Computed values

Formula, Space group, Case, Method, Remark, Result
AlBiSe, -, "Te-for-Bi substitution in a sheet, substituted fraction x = 1/12", WC, -, workfunction 3.4 eV
trigonal Co2AlSi2, "P-3m1, #164", "Au-for-Co substitution, substituted fraction x = 1/12", OFR2, -, mean density of states in a window of roughly ±0.4 eV centred on E_F 0.261 states/eV per atom
Au8Sb, I4/mmm, "(100) surface, 8.9 Å film", DFT-r2SCAN, doubtful, mean density of states in a window of roughly ±0.2 eV centred on E_F 0.333 states/eV per atom
Fe2Pt3Ni, P4/mmm, -, DFT-r2SCAN, -, magnetic moment 1.4 μB per atom
tetragonal ZrTiPd, "I4mm, #107", -, DFT-r2SCAN, -, heat of formation -0.5 eV atom⁻¹
trigonal RhCo3Ni2 (11-20) surface, "P3m1, #156", 5.1 Å thin film, vdW-DF-C09, -, workfunction 4.4 eV
monoclinic CdC4N2H4Cl2 (100) surface, "C2/m, #12", 17.3 Å thin film, DFT-r2SCAN, -, E_surf 0.1 J m⁻²
rhombohedral ZrNb3O6, "R-3, #148", "vanadium-for-Zr substitution, substituted fraction x = 1/4", DFT-r2SCAN, -, lattice constant a 8.132 Å; length of lattice vector c 14.45 Å; average nearest-neighbor distance at the 6-coordinate dopant site 2.044 Å; atomic volume change ΔΩ/Ω_0 -1.910 %
orthorhombic AgCu9, "Pmmm, #47", -, EAM (force field), without LO-TO splitting, highest phonon wavenumber at q = 0 (without LO–TO splitting) 257 cm⁻¹
trigonal Ta2Nb2CN, "P3m1, #156", -, DFT-PBEsol, -, heat of formation -0.8 eV atom⁻¹
trigonal GaAlBP3, "P3m1, #156", "S-for-P substitution (next to 1 B), substituted fraction x = 1/27", DFT-HSE06, -, calculated largest E_g near the Fermi energy 1.577 eV; calculated energy gap between occupied and unoccupied states 0.000 eV
Y2Cu2Te, P-6m2, -, DFT-r2SCAN, -, lattice constant a 4.119 Å; length of lattice vector c 7.883 Å